DFT results

formula & case & functional & result \\
\hline
gaseous AlH2Me & name: dihydrido(methyl)aluminium & ωB97X-D3(BJ) & stockholder (Hirshfeld) charge on Al 0.52 e; Hirshfeld charge per terminal H on the central Al atom -0.17 e; net Hirshfeld charge on the Me ligand -0.18 e \\
gaseous AlHI & name: hydridoiodoaluminium & ωB97X-D3(BJ) & stockholder (Hirshfeld) charge on Al 0.31 e; stockholder (Hirshfeld) charge on H -0.14 e; stockholder (Hirshfeld) charge on I -0.17 e; Hirshfeld N$_{α}$ − N$_{β}$ for the Al atom 0.76; Hirshfeld N$_{α}$ − N$_{β}$ for the H atom 0.11; Hirshfeld N$_{α}$ − N$_{β}$ for the I atom 0.13 \\